Calculated properties

Q: What does ωB97M-V/SMD//B3LYP-D4 with 12 explicit outer waters give for C<sub>2</sub>H<sub>3</sub>N<sub>3</sub> binding to [Co(H<sub>2</sub>O)<sub>6</sub>]²⁺ in water (giving [Co(C<sub>2</sub>H<sub>3</sub>N<sub>3</sub>)(H<sub>2</sub>O)<sub>5</sub>]²⁺ + H<sub>2</sub>O) (ligand, in any protonation state: 1,2,3-triazole) (remark: this method missed its lab check; the method's mean absolute error on like measurements is 1.8 log units)?
A: The log₁₀ K<sub>bind</sub> (25 °C) is 1.8 and the standard Gibbs free energy of reaction at 25 °C is -10.4 kJ mol⁻¹.

Task: estimate the CCSD(T)//ωB97X-D3(BJ) result for the gas-phase dissociative electron attachment e⁻ + Si(O)Me2 → SiMe2 + O⁻ (remark: not checked against measurements).
Answer: thermochemical threshold at 0 K 5.15 eV

Task: estimate the r²SCAN result for H trapped at a vacancy of Ti in TiN (Fm-3m) (H next to 1 N) (remark: rough, from a coarse k-mesh).
Answer: Ω<sub>rel</sub> -1.0 Å³

Task: estimate the LAK on r²SCAN geometries result for a Zn atom (bonded to 4 O; to 5 O without the defect; 2.66 Å from the defect) at an O vacancy holding one H (charge -1; as H on metal; the missing O was bonded to 2 In and 2 Zn; nearest metals In at 1.3 Å, In at 1.7 Å, In at 2.8 Å, Zn at 3.8 Å and Ga at 3.8 Å) in amorphous InGaZnO_x (In/Ga/Zn molar ratio 3/1/2) (remark: such values missed their lab check; a learned potential made the glass; metals trap two of the electrons, and in HSE06 such forms are almost never as stable as charge +1).
Answer: ⁶⁷Zn C_Q -14.8 MHz